## LuTaO4 in No. 13
TASK results
calculated minimum direct band gap: 5.603 eV

## ordered BeZn2STe1.5Se0.5 in No. 5
GGA-PBEsol results
bulk modulus: 64 GPa

## FeCo2PdN in No. 123, +2.25% [110]/[001] shear strain
GGA-PBEsol results
magnetization M: 1.19 μB/atom

## Ti2ZrVGe2 in No. 115, biaxial ε_∥ = -0.5%, (001) plane
r2SCAN+rVV10 results
DOS near E_F (about ±0.2 eV): 0.844 states/eV per atom

## K2ZnSiTe4 in No. 121
GGA-PBEsol results
m_h* (harmonic average over directions): 0.575 mₑ
G_VRH: 12.12 GPa
Young's modulus (Voigt–Reuss–Hill average): 30.49 GPa
C11: 34.16 GPa
C12: 14.44 GPa
C13: 9.00 GPa

## ordered MgZn0.75Cd0.25In in No. 215
PET-OMat-S (machine-learned potential) results
G_VRH: 17.82 GPa
Young's modulus (Voigt–Reuss–Hill average): 46.94 GPa
max. Γ phonon freq. (computed cell): 205.8 cm^-1
enthalpy of mixing ΔH_mix from the F-43m end members MgZnIn and MgCdIn: 3.055 meV per atom
Voigt-Reuss-Hill Poisson ratio ν_VRH: 0.317
v_L (polycrystal): 3.598 km/s

## Ba2AgCu in No. 123
r²SCAN results
phonon contribution to the basal-plane electrical resistivity at 300 K: 35.31 uOhm cm
phonon resistivity ρ_ph parallel to c at T = 300 K: 42.19 uOhm cm
electron-phonon coupling constant λ: 0.693
electron mean free path at 300 K: 3.799 nm

## SrTaP2O8 in No. 12, same cell size and shape as SrVP2O8
r²SCAN results
DOS near E_F (about ±0.4 eV): 0.329 states/eV per atom